crystal  system  method  remark  shortest bond length N-Al [Å]  longest bond length N-Al [Å]  bond length N-Mg (to the adsorbate) [Å]
AlN(10-10) with one NH2 on each surface Al atom and one H on each surface N atom  surface N atom (bonded to 3 Al, and to Mg of the adsorbate; 1.7 Å below the adsorbate-free surface's top heavy atom) beside the adsorbed product of the step N-H* + MgCp2 → N-Mg(C5H5)* + CpH, 1.08 nm⁻² coverage  r²SCAN+rVV10  the product may have lower forms  1.87  1.88  2.14